Calculated properties

| compound | space group | system | functional | remark | result | experiment |
|---|---|---|---|---|---|---|
| PbSnSSe | P2/m | (010) plane strained biaxially by +1.6% | GGA-PBEsol | without LO-TO splitting | highest zone-center phonon frequency 202 cm-1 | - |
| Ga₄PNAs₂ | Pm | - | MACE-MPA-0 (machine-learned potential) | - | highest zone-centre vibration of the computed cell 409.0 cm⁻¹; energy of mixing from Ga2NAs and Ga2PAs in the Pmc21 structure 31.21 meV/atom | - |
| KSeO2H | P21/m | on the lattice of KSeO2F | GGA-PBEsol | - | theoretical smallest direct gap 2.554 eV | - |
| AuInPd₂ | Pmm2 | - | HSE | - | theoretical band gap 0.00 eV | - |
| Zr₂FeRh | P4/mmm | - | AM05 | - | theoretical band gap 0.00 eV | - |
| NaMgAsO₄ | I4̄ | pressure: 5 GPa | GGA-PBEsol | - | volume 13.8 Å³/atom | - |
| Ba₂AlNbO₆ | Fm3̄m | - | SCAN+rVV10 | - | formation energy -3.38 eV/atom | - |
| OsSbS | P21/c | - | r²SCAN | without LO-TO splitting | highest zone-center phonon frequency 430 cm-1 | - |
| KGaF4 | P4/mmm | - | GGA-PBEsol | - | lowest optical phonon at the zone centre (negative if imaginary) -30.34 cm⁻¹ | - |
| SrPdH₆ | R3̄m | -2.25% uniaxial strain parallel to [0001] | GGA-PBEsol | - | volume 9.8 Å³/atom | - |
| CsSbI₆ | R3̄m | - | PBEsol+D3(BJ) | - | formation energy -0.93 eV/atom | - |
| Cu₂O | Pn3̄m | shear strain of +4.5% between the [110] and [001] directions | GGA-PBEsol | without LO-TO splitting | highest zone-center phonon frequency 658 cm-1 | unstrained Cu2O (Pn-3m): highest zone-centre phonon 79 meV (Γ4- (Γ15-) mode) |
| ZrTiSn2S2Se6 | Cm | - | B1WC | doubtful: it includes the strain energy of another functional's geometry | energy of mixing from TiSnSSe3 and ZrSnSSe3 in the P3m1 structure 2.681 meV/atom | - |
| InGaAl2Sb4 | P3m1 | - | GGA-PBEsol | - | formation energy -0.09 eV/atom | - |
| Zr₂RhHg | P4/mmm | - | PET-OMat-S (machine-learned potential) | - | lowest optical phonon at the zone centre (negative if imaginary) 68.46 cm⁻¹ | - |
| Ga₂AlP₂N | Cm | - | PET-OMAD-S (machine-learned potential) | - | bulk modulus 101 GPa | - |
| Y₂PdAg | P4/mmm | - | revTPSS | - | density of states within about 0.2 eV of the Fermi level 0.771 states/eV per atom; mean Fermi velocity 5.219 10⁵ m/s | - |
| Pb₄CdSe₅ | R3̄m | - | PET-OMAD-S (machine-learned potential) | - | bulk modulus 51 GPa | - |
| SnCSi6 | Cm | - | optB86b-vdW | doubtful: it includes the strain energy of another functional's geometry | formation energy 0.28 eV/atom | - |
| PbSnSeTe | Pmm2 | - | r²SCAN | - | formation energy -0.45 eV/atom | - |
| LaGaTe₂ | Pmc2₁ | - | PET-OMat-S (machine-learned potential) | - | elastic Debye temperature 224.4 K | - |
| Ba₄PI₄Br | C2/m | - | r²SCAN+D3(BJ)-ATM+SOC | - | theoretical band gap 1.95 eV | - |
| BaSrTa2O6 | P4/mmm | - | MACE-MPA-0 (machine-learned potential) | without LO-TO splitting | highest zone-center phonon frequency 568 cm-1 | - |
| Y₂Ni₂Ga | Immm | (001) plane strained biaxially by +0.75% | LDA | - | volume 17.2 Å³/atom | - |